Simulation summary

We ran HSE06 on BaFeO3 (space group Pm-3m) (-0.75% biaxial strain in the (001) plane) and found that its theoretical band gap is 0.00 eV.

When Cd3Mg2S2Se3 (space group R3m) (on the lattice of Mg2Zn3S2Se3) is calculated with HSE06, the theoretical band gap is 2.33 eV.